| formula | symmetry | theory | remark | energy of mixing from ScInO3 and GaInO3 in the R-3 structure [meV/atom] |
|---|---|---|---|---|
| ScGaIn2O6 | R3 | DFT (PBE) | doubtful: it includes the strain energy of another functional's geometry | 11.42 |